Computed values

rhombohedral C2Hf3N5Ti4 (R3m, #160) by PET-OMat-S (machine-learned potential) -> formation energy per atom -1.55 eV/atom
tetragonal LaMgSb2 (P4/nmm, #129) by r2SCAN -> density of states N(E) averaged over approximately E_F ± 0.4 eV 0.431 states/eV per atom
tetragonal CrFe3Ir4(100) surface (I4/mmm, #139), 3.7 Å film by LDA (remark: doubtful) -> magnetic moment per atom 0.93 μ_B/atom
rhombohedral Ru7Ta6 (R-3m, #166), neutral missing tantalum atom (16-fold site), 52-atom cell, Ta-rich by SCAN+rVV10 (remark: doubtful: it includes the strain energy of another functional's geometry) -> E_f 2.74 eV
Tl2TiO3 (Pnma), (100) surface, 18.9 Å film by N12-SX -> electron affinity 2.20 eV
triclinic MoNb2Se6 (P-1, #2), neutral niobium antisite on the molybdenum site, 36-atom cell by r²SCAN+D3(BJ) -> mean radial displacement of the defect's first coordination shell (positive outward) 0.006 Å, maximum host-atom displacement 0.202 Å
SrCaNI (R3m), neutral Ca interstitial, 28-atom cell by r²SCAN+rVV10 -> net spin magnetisation per cell 2 Bohr magnetons, maximum local spin moment 0.171 Bohr magnetons
tetragonal AuBi2Ca(100) surface (P4/nmm, #129), 11.7 Å film by PBEsol -> WF 3.83 eV
Rh3Si (I4/mcm), (101) surface, 4.3 Å film by rev-vdW-DF2 (remark: doubtful: it includes the strain energy of another functional's geometry) -> specific surface energy 2.28 J/m^2
tetragonal CdIn2Se4 (I-42m, #121) by AM05 -> calculated largest gap near E_F 0.857 eV, calculated gap between the highest occupied and lowest unoccupied levels 0.857 eV [observed: CdIn2Se4 (α, P-42m): band gap 1.55 eV (indirect, photoconductivity)]
tetragonal C4Ti3W (I4/mmm, #139), rhenium atom occupying a tungsten lattice site, 1 in 4 by TM (remark: doubtful: it includes the strain energy of another functional's geometry) -> substitution energy 0.98 eV
monoclinic As2Ta (C2/m, #12) by HISS -> calculated gap between the highest occupied and lowest unoccupied levels 0.028 eV
Ru4RhAl5 (P4/m), (101) surface, 10.8 Å film by N12 -> WF 4.02 eV
monoclinic HgMgSe2 (Cm, #8) by HSE06 -> minimum distance between any two atoms 2.572 Å
tetragonal Al4Ni3Ru2Ti(110) surface (P4mm, #99), 6.3 Å film by HSE12s -> density of states N(E) averaged over approximately E_F ± 0.2 eV 0.344 states/eV per atom
monoclinic GdNbO4 (C2/c, #15), copper atom occupying a niobium lattice site, 25% Cu by PBEsol+DMFT -> largest long-lived d-shell local moment in the paramagnetic state 0.000 Bohr magnetons, largest equal-time local magnetic moment of any d shell 0.867 Bohr magnetons
monoclinic Au2Te4ThTl2 (C2/m, #12), lead atom occupying a thallium lattice site, 1 in 8 by PET-MAD-S 1.6 (machine-learned potential) -> substitution energy 0.36 eV
rhombohedral Cd3MgS2Se2 (R3m, #160) by PBEsol -> CBM effective mass 0.11 m₀
trigonal AuPd2Te6 (P-31m, #162), neutral palladium antisite on the tellurium site, 27-atom cell, from the pure elements by LDA (remark: doubtful: it includes the strain energy of another functional's geometry) -> E_f 0.99 eV
trigonal BiLa3Se2(10-10) surface (P-3m1, #164), 11.4 Å film by PBEsol -> density of states N(E) averaged over approximately E_F ± 0.2 eV 0.661 states/eV per atom
NiSn2 (Pnma) by TM -> calculated band gap E_g 0.00 eV
1T-HfTe2, magnesium atom occupying a hafnium lattice site, 11.1% Mg by MS-PBEl -> density of states N(E) averaged over approximately E_F ± 0.4 eV 0.290 states/eV per atom
monoclinic La3RuSn(010) surface (P21/m, #11), 7.2 Å film by HISS (remark: doubtful: it includes the strain energy of another functional's geometry) -> specific surface energy 0.92 J/m^2
monoclinic I2PdTe (P21/m, #11), sheet, 2 layers by optB88-vdW -> electron affinity 5.57 eV